Computed values

Task: estimate the SevenNet-l3i5 (machine-learned potential) result for rhombohedral SrAlInSnO6 in R3.
Answer: shear modulus (Hill average) 59.27 GPa, Young's modulus (Hill average) 155.0 GPa, elastic constant C11 250.9 GPa, elastic constant C12 116.2 GPa, elastic constant C13 70.57 GPa and elastic constant C33 209.4 GPa